First-principles data

With HSE06-D3(BJ)//r²SCAN+rVV10, we obtain for the reaction Ge2H6 → GeH3* + GeH3* on a-HfO2 slab with 6.7 surface OH per nm² (1.19 nm² surface unit cell) (remark: not checked against measurements; one patch of a glass that a learned potential made) a ΔE_rxn (separated reactants → adsorbed products, surface annealed) of -0.22 eV.